Calculations on triclinic Al2BP3O12 in P1, #1 with r²SCAN yield a formation enthalpy of -2.7 eV per atom.

With r2SCAN+rVV10 with independent particles and HSE06's gap, where absorption reaches 1 per μm, we obtain for rhombohedral MgBe2Ta2N4 in R-3m, #166 (remark: by direct transitions alone, 0.35 eV above the indirect gap) a photon energy at which the absorption coefficient reaches 1 μm⁻¹ of 1.37 eV.

With r2SCAN+rVV10, we obtain for Ruddlesden-Popper Ca3Ti2O7 a theoretical density of 3.85 g/cm³, an energy above the convex hull of competing phases of 12 meV atom⁻¹ and a cohesive energy (E_coh) of 6.50 eV per atom. Measurements on it find a density of 3.75 g/cm³ (annealed at 1200 C).

Calculations on tetragonal TiReOsSb in P4/nmm, #129 with r2SCAN+rVV10 yield a volume per atom of 16 A^3/atom.

With GGA-PBE, we obtain for tetragonal Ca4Cd3Bi in P4/mmm, #123 a net magnetic moment μ of 0.0 μ_B/atom.

With r²SCAN, we obtain for monoclinic Y2(CN2)3 in C2/m, #12 a net magnetic moment μ of 0.0 μ_B/atom.

Calculations on elpasolite Cs2KYF6 with HSE yield a calculated energy band gap of 8.6 eV.

Calculations on Ba2MgMoN4 in P3121 with r²SCAN yield a formation enthalpy of -1.1 eV per atom.

With HSE, we obtain for rhombohedral BiInTe2 in R-3m, #166 a volume per atom of 34 A^3/atom.

Calculations on Cs2AgAlP2 in Ibam with DD-RSH-CAM with spin-orbit coupling yield a calculated energy band gap of 2.0 eV.

With GGA-PBEsol, we obtain for orthorhombic MgP2H4 in Pna2_1, #33 a net magnetic moment μ of 0.0 μ_B/atom.

With a relaxation time of 10 fs in r2SCAN with spin-orbit coupling, we obtain for tetragonal Li3AlP2 in P-4m2, #115 (temperature: 600, doping: 20) a power factor S²σ at optimal electron doping at 600 K for a relaxation time of 10 fs of 48.6 μW/(cm K²) and a (S²σ)_max for hole doping (CRTA, τ = 10 fs, T = 600 K) of 86.8 μW/(cm K²).

With r²SCAN, we obtain for rhombohedral PbSn(BO3)2 in R-3, #148 a theoretical density of 6.08 g/cm³, an energy above the convex hull of competing phases of -2 meV atom⁻¹ and a cohesive energy (E_coh) of 5.70 eV per atom.

Calculations on hexagonal BaNi2Zn3Al6 in P6/mmm, #191 with GGA-PBEsol yield a volume per atom of 17 A^3/atom.

Calculations on CsBrF2 in I4/mcm with r2SCAN+rVV10 yield a volume per atom of 24 A^3/atom.

Calculations on ThIrP in P-6m2 with GGA-PBEsol yield a calculated energy band gap of 0.0 eV.

Calculations on rhombohedral Li3NHBr in R3m, #160 with r²SCAN yield a volume per atom of 12 A^3/atom.

Calculations on cubic LiTiAl6 in Fm-3m, #225 with PBEsol with the coupling to phonons yield a Sommerfeld coefficient of 6.68 mJ/(mol K²).

Calculations on tetragonal ZrTi3Sb2 in P4/mmm, #123 with r²SCAN yield a volume per atom of 20 A^3/atom.

With r2SCAN+rVV10, we obtain for orthorhombic Na4P2Se6 in Cmce, #64 a theoretical density of 3.40 g/cm³, an energy above the convex hull of competing phases of -25 meV atom⁻¹ and a cohesive energy (E_coh) of 3.16 eV per atom.

Calculations on trigonal BaMg2PdH8 in P-3m1, #164 with r2SCAN+rVV10 yield a minimum plasma frequency over polarization directions of 1.85 eV, a flat-surface solar absorptance of 56 %, a −ε′/ε″ (633 nm) of 0.00, a spectral reflectance at 633 nm of 39 %, a visible light transmittance of a film 10 nm thick of 55 % and an absolute reflectance anisotropy between polarizations at 633 nm of 7 points.

Calculations on AgNO2 in Imm2 with r²SCAN yield a net magnetic moment μ of 0.0 μ_B/atom.

With r²SCAN, we obtain for tetragonal AcNiSi3 in I4mm, #107 an electron-phonon resistivity at 300 K of 14 μΩ-cm.

Calculations on LiMgN in Pnma with r2SCAN+rVV10 yield a formation enthalpy of -0.8 eV per atom.